We ran r2SCAN with a full core hole on an O atom (neighbours In at 2.06 Å (which has 5 O), In at 2.07 Å (5 O), In at 2.23 Å (6 O)) in low-density a-InGaZnO4 model with ρ = 5.53 g·cm⁻³ (sample 7, generated by quenching, no defect introduced, smeared by 1 eV, energy axis anchored to the peak position measured for ZnO) (remark: not checked against measurements; a learned potential made the glass) and found that its peak cross-section of the O K-edge absorption (1st of 2 peaks) is 1.05 Mb and its peak cross-section of the O K-edge absorption (2nd of 2 peaks) is 0.78 Mb. We ran r2SCAN with a full core hole on an O atom (of a hydroxyl; neighbours Zn at 1.94 Å (which has 4 O), Zn at 2.08 Å (4 O), Zn at 2.20 Å (4 O); H at 0.968 Å; 0.97 Å from the defect) at interstitial H (charge +1; as a hydroxyl; nearest metals Zn at 2.3 Å, Zn at 2.4 Å, Zn at 2.4 Å, Zn at 2.6 Å and Ga at 3.6 Å) in amorphous Ga-Zn-O with Ga:Zn = 1:1 (spectral broadening 1 eV, measured ZnO peak used as the energy calibration standard) (remark: not checked against measurements; a learned potential made the glass) and found that its peak cross-section of the O K-edge absorption (1st of 2 peaks) is 1.44 Mb and its peak cross-section of the O K-edge absorption (2nd of 2 peaks) is 0.56 Mb. We ran r2SCAN with half a core hole on an O atom (neighbours Ga at 1.80 Å (which has 4 O), Ga at 1.83 Å (4 O)) in amorphous Ga-Zn-O with Ga:Zn = 2:1 (sample 6, generated by quenching, no defect introduced, smeared by 1 eV, energy axis anchored to the peak position measured for ZnO) (remark: not checked against measurements; a learned potential made the glass) and found that its peak cross-section of the O K-edge absorption (1st of 2 peaks) is 1.20 Mb and its peak cross-section of the O K-edge absorption (2nd of 2 peaks) is 1.17 Mb.